DFT results

r²SCAN predicts that LaMg14Ni (Amm2) has a calculated band gap of 0.00 eV.
GW (G0W0 from r²SCAN) predicts that K2Cd(N3)4 (C2/m) has a calculated band gap of 6.02 eV.
r²SCAN+rVV10 gives C14H10N6 (P-1) a calculated band gap of 3.41 eV.
HSE06 gives Y2BiF11 (Ibam) a calculated band gap of 3.28 eV.